With rev-vdW-DF2, we obtain for Ni(PF3)4 on Ni/Si-terminated NiSi(111) in the presence of preadsorbed silicon (2.6 × 10¹⁴ atoms/cm²) (surface cell area 1.54 nm²) a Ni-P bond length within the adsorbate of 2.10 Å and a F-P bond length within the adsorbate of 1.58 Å.